Computed values

compound  symmetry  system  theory  remark  result
TiC  Fm-3m  Li migration by the vacancy mechanism, on Ti's site, paired with a vacancy of Ti  PBEsol on r²SCAN geometries  not checked against measurements; a lower path may be missing; activation energies built on it missed their lab check  migration barrier (in all three dimensions) 5.45 eV; top of the highest hop in which the guest moves (above the lowest guest-vacancy pair) 4.91 eV
rock-salt MgO with 3 Be for Mg in 16 formula units  -  one quasi-random cell, stress-free, space group P1, pseudocubic axes a ≤ b ≤ c  LDA  the same calculation in r2SCAN+rVV10 missed its lab check  soft-mode share of the ionic permittivity along a 0.10; soft-mode share of the ionic permittivity along b 0.21; soft-mode share of the ionic permittivity along c 0.11
the reactant complex of the gas-phase reaction MoO2(acac)2 + SiH3NHSiH3 → MoO2(N(SiH3)2)(acac) + Hacac  -  singlet; second reactant: a molecular model of an imide bridge; surface modeled: silicon nitride; Hacac: acetylacetone (enol), acac: acetylacetonate  ωB97X-D3(BJ)  -  entropy at 298 K and 1 bar relative to the separated reactants -164.0 J/(mol K); total Hirshfeld charge on the first reactant's atoms 0.10 e
fluorosilicate glass (SiOF) with 7 atomic percent fluorine (model composition Si36F8O68)  -  reaction Si-F + H2S → Si-SH + HF of one molecule with one Si-F bond, one 1.58 Å bond chosen for a low-energy saddle point, first coordination shell 1 F + 3 O around the attacked Si and 1 Si around the leaving F  r²SCAN on r²SCAN+rVV10 geometries  the same calculation in r2SCAN+rVV10 missed its lab check on reaction energies; the glass is a bond-switching model  reaction energy (from the free gas and the empty glass, with the by-product removed to the gas, negative if favourable) 0.99 eV
the reaction SiH2OCH(CH3)2* → CH3CH(CH3)O* + SiH2* on Si/Ti-terminated C54-TiSi2(131) (axes a < b < c)  -  -  harmonic transition-state theory on r²SCAN+rVV10//rev-vdW-DF2  the same calculation in rev-vdW-DF2 missed its lab check on barriers  log10 of the forward rate constant in s⁻¹ (200 °C) 10.2; log10 of the forward rate constant in s⁻¹ (300 °C) 10.7; log10 of the forward rate constant in s⁻¹ (400 °C) 11.0; log10 of the backward rate constant in s⁻¹ (300 °C, per site at unit coverages) 7.4
rearranged form of fluorinated β-Ga2O3(010), with terminal F and bridging F  -  recoil ejection of O from the surface, kick along the outward normal to the O atom, which has 3 O-Ga bonds to the surface and lies 1.75 Å below the highest atom, 1.37 nm² cell at 0 K, one trajectory after a recoil of 9.664 eV  r²SCAN molecular dynamics  -  magnetic moment within the O's atomic spheres (at 74.83 fs) 1.55 μB; magnetic moment within the O's atomic spheres (at 95.83 fs) 1.57 μB
InN  -  N-site As, neutral charge state, isotropic average  HSE06 (partly with r²SCAN force constants) + T-matrix and Boltzmann transport  the same calculation in r2SCAN missed its lab check  threshold defect concentration (lowering the lattice thermal conductivity at 300 K by 10%) 5e+18 cm⁻³; threshold defect concentration (lowering the lattice thermal conductivity at 300 K by 50%) 8.7e+19 cm⁻³
a bilayer of MoSSe (Se-Mo-S from the bottom) on MoSSe (S-Mo-Se from the bottom) in AbA BcB stacking  -  under a vertical pressure of 1 GPa, sites lettered from the bottom, anions in capitals  optB86b-vdW  not checked against measurements  electrostatic potential step (vacuum above minus below) -49.8 mV; interlayer shear mode of rigid layers 21.8 cm-1; interlayer breathing mode of rigid layers 37.6 cm-1; splitting of the top two valence bands at K 60 meV; mean electrostatic potential at the upper layer's atoms minus the lower's -45.9 mV
β-N4Si3  -  Si-site Ag, charge 0, spin 3/2, about Cs symmetry, nucleus: Ag with 4 N at 1.97 to 2.05 Å, part of the defect, 1.97 Å from the atom with the most spin  r²SCAN on HSE06 geometries  -  net spin on the atom (in its Voronoi cell) 0.703 electrons
bare surface of noncrystalline InGaZnO4  -  etch step COF2(g) → COF (on 1 Ga and 1 O) + F (on 2 Zn), with the surface's O-Ga and In-O formed (COF2 breaking its C-F bond), simulation box with 1.16 nm² in-plane area  r²SCAN+rVV10  one patch of a glass that a learned potential made  zero-point correction to the reaction energy (from the separated reactants to the product) 0.06 eV
ZnO (wurtzite), Cd content 25% of cation sites  -  (0001) epitaxial film, 0% biaxial strain, alloy modeled by one Zn36Cd12O48 SQS, polarization reversal of 48 formula units along the lowest path found without constraints  HSE06 on r²SCAN+rVV10 geometries  not checked against measurements  switching barrier 50.8 meV per formula unit
SiH4 adsorbed on Si-terminated MnP-structured RhSi(011) (b < a < c) precovered with 12.6 Si nm⁻²  -  slab area 1.58 × 10⁻¹⁴ cm² per cell  RPBE//rev-vdW-DF2  the same calculation in rev-vdW-DF2 missed its lab check on clean surfaces; the search may have missed a lower arrangement of the layer  adsorption energy (negative if bound) 0.13 eV
corundum (Al2O3)  -  Ni interstitial, charge +3, spin 1/2, about Ci symmetry, nucleus: Ni with 6 O at 1.85 to 1.98 Å and 2 Al at 2.27 to 2.28 Å, part of the defect and with the most spin  PBEsol on HSE06 geometries  transition-metal guests' couplings missed their lab check; much of the isotropic part may be the PAW potential's error; the orbital term is left out, and may be large  isotropic ⁶¹Ni hyperfine coupling a 41.2 MHz
amorphous indium gallium oxide (In:Ga = 1:2 in atomic ratio) with interstitial hydrogen  -  sample mean  HSE06 (relaxed in HSE06) + transition-state theory with r²SCAN prefactors  a learned potential made the glass; the activation energy is too high, to judge by measurements  log10 of the defect's diffusivity in cm²/s (at 100 °C, Fermi level at the conduction band minimum, with trapping at charge -1) -19.0
F-for-O substitution in amorphous In-Zn oxide with 5 In to every 1 Zn  -  at an O site with original In–O bond lengths of 2.04, 2.06 and 2.08 Å  DD-PBE0  a learned potential made the glass; not checked against measurements; one site in one model; one of its charges may have a lower form; the ion has left its site, so it's more like an interstitial near a neutral vacancy; it settled at another place or with other bonds  transition level below conduction band (+1/-1) -0.69 eV
AuSn  P6_3/mmc, no. 194  NiAs-type, uniaxial tension along [0001], other stress components relaxed  r2SCAN  -  true tensile stress (at 1% tensile strain) 1.02 GPa; true tensile stress (at 2.5% tensile strain) 2.32 GPa; true tensile stress (at 5% tensile strain) 3.71 GPa; true tensile stress (at 6.2% tensile strain) 3.96 GPa; true tensile stress (at 6.6% tensile strain) 3.97 GPa; true tensile stress (at 7.5% tensile strain) 3.91 GPa